Task: estimate the DFT (PBEsol) result for rhombohedral CoCu3(11-20) surface in R-3m, rhombohedral (film thickness 3.7 Å).
Answer: workfunction 4.5 eV

Task: estimate the DFT (PBEsol) result for the (100) surface of PdNiInSb in Pmn21 (5.5 Å film).
Answer: workfunction 4.3 eV